Calculated properties

[r2SCAN] CdSbS2Cl in Pnma: m_e* along b = 0.18 mₑ, electron effective mass m_e* along the a direction = 0.92 mₑ, m_e*[001] = 4.7 mₑ
[r2SCAN+rVV10] NaSnBrCl2 in P21/m: m_e* along b = 0.30 mₑ, electron effective mass at 6° from the a axis = 0.96 mₑ, electron effective mass in a direction tilted 6 degrees from the perpendicular to the ab plane = 2.3 mₑ
[r2SCAN+rVV10] C11H9ClN2O4 in P-1: m_e* along b = 8.3 mₑ, electron effective mass along an axis tilted 6 degrees from [10−1] = 25 mₑ
[r2SCAN+U+rVV10] C4H14N2O10Te2V2 in P-1: electron effective mass at 15° from the a axis = 2.4 mₑ, electron effective mass in a direction tilted 14 degrees from the perpendicular to the ab plane = 15 mₑ, electron effective mass along an axis tilted 24 degrees from [1−10] = 16 mₑ
[r2SCAN+rVV10] C2H6ClN5 in P2_12_12_1: electron effective mass m_e* along the a direction = 3.1 mₑ, m_e* along b = 9.6 mₑ
[r2SCAN+U] RbLiUBr6 in P-31c: effective mass of electrons in the (001) plane = 18 mₑ
[r2SCAN+rVV10] Ba3MgUS6 in R-3c: effective mass of electrons in the (001) plane = 14 mₑ, m_e*[001] = 8.0 mₑ
[r2SCAN] CsKHfO3 in Cmcm: m_e* along b = 0.38 mₑ, electron effective mass m_e* along the a direction = 0.50 mₑ, m_e*[001] = 0.51 mₑ
[r2SCAN+rVV10] C6H10NNaO9S in P-1: conduction-band effective mass along the [1−10] axis = 13 mₑ, electron effective mass along an axis tilted 22 degrees from [110] = 30 mₑ
[r2SCAN+rVV10] KCaScCl6 in P-31c: effective mass of electrons in the (001) plane = 27 mₑ
[r2SCAN+rVV10] KCaCuCl4 in P21/m: electron effective mass along a direction 2° from [001] = 0.41 mₑ, m_e* along b = 0.46 mₑ, conduction-band effective mass 2° off the bc-plane normal = 0.57 mₑ
[r2SCAN+U] LiV4OF11 in P1: conduction-band effective mass along the [110] axis = 4.2 mₑ, electron effective mass in a direction tilted 5 degrees from the perpendicular to the ab plane = 11 mₑ, electron effective mass along an axis tilted 6 degrees from [1−10] = 36 mₑ
[r2SCAN+U] Ba3NiOs2O9 in P-3m1: effective mass of electrons in the (001) plane = 3.6 mₑ
[r2SCAN+rVV10] AcMgGeCl in R-3m: effective mass of electrons in the (001) plane = 0.51 mₑ, m_e*[001] = 2.8 mₑ
[r2SCAN+rVV10] Rb2PbPuS4 in P2/m: m_e* along b = 3.5 mₑ, m_e*[001] = 19 mₑ
[r2SCAN+U] Sr7Mn4O12 in P2_1/c: electron effective mass at 12° from the a axis = 1.6 mₑ, electron effective mass in a direction tilted 12 degrees from the perpendicular to the ab plane = 2.9 mₑ, m_e* along b = 6.4 mₑ